{"formula": "triclinic Tl₄Mo₅O₁₇", "sg": "P1̄, No. 2", "xc": "DFT-r2SCAN", "elastic shear modulus [GPa]": 8, "modulus of elasticity in tension [GPa]": 23}
{"formula": "monoclinic Sr₂BeO₃", "sg": "C2/c, No. 15", "xc": "r2SCAN+rVV10", "elastic shear modulus [GPa]": 45, "modulus of elasticity in tension [GPa]": 116}
{"formula": "orthorhombic CaBi₂O₅", "sg": "Pbca, No. 61", "xc": "DFT-r2SCAN", "elastic shear modulus [GPa]": 40, "modulus of elasticity in tension [GPa]": 104}
{"formula": "monoclinic Ga₄V₂O₉", "sg": "C2/m, No. 12", "xc": "r2SCAN+U", "elastic shear modulus [GPa]": 57, "modulus of elasticity in tension [GPa]": 156}
{"formula": "cubic Pd₁₆S₇", "sg": "I4̄3m, No. 217", "xc": "DFT-r2SCAN", "elastic shear modulus [GPa]": 35, "modulus of elasticity in tension [GPa]": 96}
{"formula": "hexagonal Th₂Mn₁₂P₇", "sg": "P6̄, No. 174", "xc": "DFT-r2SCAN", "elastic shear modulus [GPa]": 77, "modulus of elasticity in tension [GPa]": 182}
{"formula": "cubic CuSn₄S₈", "sg": "F4̄3m, No. 216", "xc": "DFT-r2SCAN", "elastic shear modulus [GPa]": 27, "modulus of elasticity in tension [GPa]": 69}
{"formula": "orthorhombic MgInCrS₄", "sg": "Imma, No. 74", "xc": "DFT-r2SCAN", "elastic shear modulus [GPa]": 32, "modulus of elasticity in tension [GPa]": 85}
{"formula": "triclinic RbSbF₅", "sg": "P1, No. 1", "xc": "r2SCAN+rVV10", "elastic shear modulus [GPa]": 9, "modulus of elasticity in tension [GPa]": 23}
{"formula": "rhombohedral Gd₂Ni₇", "sg": "R3̄m, No. 166", "xc": "DFT-r2SCAN", "elastic shear modulus [GPa]": 62, "modulus of elasticity in tension [GPa]": 162}
{"formula": "monoclinic Na₂Mg₂O₃", "sg": "P2₁/c, No. 14", "xc": "DFT-r2SCAN", "elastic shear modulus [GPa]": 41, "modulus of elasticity in tension [GPa]": 105}
{"formula": "orthorhombic TiMoAs₂", "sg": "Pmc2₁, No. 26", "xc": "DFT-r2SCAN", "elastic shear modulus [GPa]": 86, "modulus of elasticity in tension [GPa]": 215}